Computed values

According to PBEsol on HSE06 geometries, the (Ca_Al + Ge_Al) complex in w-AlN (charge -1, spin 1/2, about C1 symmetry, nucleus: N with 3 Al at 1.88 to 1.90 Å and 1 Ge at 2.00 Å, 2.0 Å from the atom with the most spin) (remark: this charge is never the stable one) has an isotropic ¹⁴N hyperfine coupling a of 69.6 MHz, an axial ¹⁴N hyperfine coupling b (A∥ = a + 2b) of 5.40 MHz, a quadrupole coupling eQVzz/h of ¹⁴N of 1.52 MHz and a net spin on the atom (in its Voronoi cell) of 0.130 electrons.

At the HSE06 hybrid DFT level, Ag_Ga in wurtzite GaN in P6_3mc (charge -1, spin 1/2, about C3v symmetry, nucleus: N with 3 Ga at 1.88 to 1.90 Å and 1 Ag at 2.20 Å, 3.53 Å from the atom with the most spin, mean of 3 alike) shows an isotropic ¹⁴N hyperfine coupling a of 3.79 MHz, an axial ¹⁴N hyperfine coupling b (A∥ = a + 2b) of 3.31 MHz, a quadrupole coupling eQVzz/h of ¹⁴N of -1.06 MHz, a field-gradient asymmetry η of 0.51, a net spin on the atom (in its Voronoi cell) of 0.061 electrons and a net s spin on the atom (in its PAW sphere) of 0.002 electrons.

According to r2SCAN on HSE06 geometries, the (H_i + H_i) complex in BN in F-43m (charge +1, spin 1/2, about C3v symmetry, nucleus: N with 4 B at 1.51 to 1.57 Å, 3.07 Å from the atom with the most spin, mean of 3 alike) (remark: this charge is never the stable one; in a test radical the isotropic part was over 25% off the all-electron value) has an isotropic ¹⁴N hyperfine coupling a of 7.22 MHz and an axial ¹⁴N hyperfine coupling b (A∥ = a + 2b) of 0.88 MHz.

According to HSE06 hybrid DFT, Ag_Si in beta-Si3N4 (charge +1, spin 2, about Cs symmetry, nucleus: N with 2 Si at 1.76 Å and 1 Ag at 2.03 Å, with the most spin) (remark: the ground state is unsure) has an isotropic ¹⁴N hyperfine coupling a of 14.9 MHz, an axial ¹⁴N hyperfine coupling b (A∥ = a + 2b) of 7.09 MHz, a quadrupole coupling eQVzz/h of ¹⁴N of 2.96 MHz, a field-gradient asymmetry η of 0.25, a net spin on the atom (in its Voronoi cell) of 0.928 electrons and a net s spin on the atom (in its PAW sphere) of 0.032 electrons.